{"formula": "C12H20N4O12P4", "sg": "P-1", "xc": "r²SCAN+rVV10", "elastic constant (C24) [GPa]": -0.7, "elastic constant (C25) [GPa]": 0.0, "elastic constant (C26) [GPa]": 1.5, "elastic constant (C34) [GPa]": -8.5, "elastic constant (C35) [GPa]": 8.7, "elastic constant (C36) [GPa]": -0.5}